DFT results

Compound & Symmetry & Theory & Remark & Result & experiment \\
\hline
Rh4Cu3Sb & I4/mmm & DFT-r2SCAN & - & worst-axis ρ0λ 9.81 ×10⁻¹⁶ Ω m² & - \\
CrRuO4 & Cmmm & r²SCAN+U & - & wavelength of the dip in R(λ) 480 nm; reflectivity at the dip wavelength 20 % & - \\
SrPdAg4 & F-43m & DFT-r2SCAN & - & spectral reflectance R(λ) at 450 nm 50 %; spectral reflectance R(λ) at 550 nm 63 %; spectral reflectance R(λ) at 633 nm 69 %; spectral reflectance R(λ) at 650 nm 70 % & - \\
NaCl-type TmP & - & DFT-r2SCAN & - & Im ε_inter at ħω = 0.5 eV 1.1; Im ε_inter at ħω = 0.75 eV 0.42; Im ε_inter at ħω = 1 eV 6.2; Im ε_inter at ħω = 1.25 eV 10; Im ε_inter at ħω = 1.5 eV 11; Im ε_inter at ħω = 2 eV 10 & - \\
Sr2CaPd3As4 & P-4m2 & DFT-r2SCAN & - & wavelength of the dip in R(λ) 500 nm; reflectivity at the dip wavelength 26 % & - \\
Sc2InIO8 & Cmmm & r²SCAN shifted to the HSE06 gap & - & lowest photon energy with direct absorption coefficient α_dir ≥ 1 μm⁻¹ 4.28 eV; calculated offset of the absorption onset above the band gap 0.84 eV; lowest photon energy with direct absorption coefficient α_dir ≥ 10 μm⁻¹ 4.76 eV; coefficient of direct absorption for 589 nm light 0.00 per μm; limiting efficiency of a 0.5-micrometre-thick solar cell based on the direct absorption spectrum 0.0 % & - \\
Sc4Ni3Au & R-3m & DFT-r2SCAN & - & stiffness coefficient c11 171 GPa; stiffness coefficient c12 90.6 GPa; stiffness coefficient c13 85.4 GPa; stiffness coefficient c33 163 GPa; stiffness coefficient c44 42.1 GPa; stiffness coefficient c14 -1.9 GPa & - \\
SrMnAl3 & Pm-3m & DFT-r2SCAN & - & Im ε_inter at ħω = 0.5 eV 14; Im ε_inter at ħω = 0.75 eV 9.6; Im ε_inter at ħω = 1 eV 18; Im ε_inter at ħω = 1.25 eV 13; Im ε_inter at ħω = 1.5 eV 14; Im ε_inter at ħω = 2 eV 14 & - \\
NaAc4AuO8 & Cmmm & r²SCAN shifted to the HSE06 gap & - & refractive index along the a axis at 589 nm 2.10; refractive index nb at 589 nm 1.97; refractive index nc at 589 nm 2.10 & - \\
In2SbP & P-4m2 & r²SCAN+rVV10 & - & K/G 2.10; longitudinal wave speed cL 4.14 km/s; transverse sound velocity 2.23 km/s; Debye velocity 2.49 km/s; Debye characteristic temperature 239 K; minimum phonon thermal conductivity 0.50 W/mK & - \\
Cu3ZnGa & Cmcm & DFT-r2SCAN & - & atomic volume 12.9 Å^3/atom & - \\
Sc2Te3 & R-3c & r²SCAN+rVV10 & - & shear modulus of elasticity 26.8 GPa; tensile modulus 68.9 GPa; Poisson's ratio (μ) 0.29; mass density 5.22 g/cm3; K 53.7 GPa; Ranganathan–Ostoja-Starzewski anisotropy index 0.39 & Sc2Te3 (hexagonal): density 5.29 g/cm³ (298 K) \\
LiAcCrH6 & P-6m2 & DFT-r2SCAN & - & size of the spin moment per chromium atom with spin-orbit interaction included 1.97 Bohr magnetons; total spin magnetization with SOC 2.71 μB per formula unit & - \\
Sc2RuPtGa4 & Amm2 & DFT-r2SCAN & - & electronic DOS at the Fermi energy 0.62 per eV per atom & - \\
Sc3Mg2Pd3 & Immm & DFT-r2SCAN & - & color coordinate L* 78; CIELAB a* (+ red, − green) 1; b* value 23; colour coordinate C* (CIELAB) 23 & - \\
BaAu10Bi & Pmmm & DFT-r2SCAN & - & worst-axis ρ0λ 28.4 ×10⁻¹⁶ Ω m² & - \\
K2Ca3Si3O10 & P-1 & r²SCAN shifted to the HSE06 gap & - & refractive index at 589 nm for light polarized at 25° to b 1.65; n at 589 nm along the indicatrix axis 26° from the crystallographic c axis 1.65; 589 nm refractive index along an indicatrix axis inclined at 30° to a 1.66 & - \\
Ca3Ni8In & R3m & DFT-r2SCAN & metallic, and in good metals electrons carry most of the heat & K/G 2.24; longitudinal wave speed cL 5.19 km/s; transverse sound velocity 2.75 km/s; Debye velocity 3.07 km/s; Debye characteristic temperature 374 K; minimum phonon thermal conductivity 1.0 W/mK & - \\
Tl6PbCl8 & R-3 & r²SCAN+rVV10 shifted to the HSE06 gap & - & ordinary refractive index at 589 nm 2.18; refractive index nc at 589 nm 2.19 & - \\
Ba2GaAsTe5 & Pnma & r²SCAN with spin–orbit coupling & - & valence-band spin splitting 0.00 meV; valence-band spin-splitting strength αv 0.00 eV Å; spin splitting of the conduction band 0.00 meV; conduction-band spin-splitting coefficient α 0.00 eV Å & - \\
Mg8In2Sb & C2/m & DFT-r2SCAN & - & atomic volume 22.6 Å^3/atom & - \\
C9H16ClCuNO8 & P-1 & r²SCAN+rVV10 & - & average partial charge on nitrogen by Bader partitioning -1.32 e; average partial charge on hydrogen by Bader partitioning 0.38 e; average partial charge on copper by Bader partitioning 1.27 e; average partial charge on carbon by Bader partitioning 0.53 e; average partial charge on oxygen by Bader partitioning -1.25 e; average partial charge on chlorine by Bader partitioning -0.76 e & - \\
Rb2PbSeS & P2_1/m & r²SCAN+rVV10 shifted to the HSE06 gap & - & calculated offset of the absorption onset above the band gap 0.28 eV; lowest photon energy with direct absorption coefficient α_dir ≥ 10 μm⁻¹ 2.66 eV; coefficient of direct absorption for 589 nm light 4.5 per μm; limiting efficiency of a 0.5-micrometre-thick solar cell based on the direct absorption spectrum 18.2 % & - \\
Sr3Zn2Ga3 & Cmcm & DFT-r2SCAN & - & average QTAIM atomic volume of Sr 21.0 Å³; average QTAIM atomic volume of Zn 23.9 Å³; average QTAIM atomic volume of Ga 30.8 Å³ & - \\